{"formula": "low-cristobalite SiO2(101) (single-silanol coverage: 4.9 nm⁻²)", "case": "band of the scissor of CH2 bonded to two C (one mode per cell) at the reacting site before the step O-Ru(EtCp)* + N2H4 → O-Ru(NHNH2)* + EtCpH (earlier: Ru(EtCp)(dmpd) binds at O-H and loses dmpd as Hdmpd; dmpd = 2,4-dimethylpentadienyl), 1.6 nm² cell", "xc": "rev-vdW-DF2", "remark": "not checked against measurements", "infrared intensity (per cell, field normal to the surface) [km/mol]": 1.9}